Calculated properties

Formula, Space group, Case, Theory, Total carbon spin population [electrons], Total magnesium spin population [electrons], Total silicon spin population [electrons]
3C-SiC, F-43m, "Mg on Si's site, 3C polytype, charge -1, spin 1/2, about C3v symmetry", PBEsol on HSE06 geometries, 0.89, 0.05, 0.07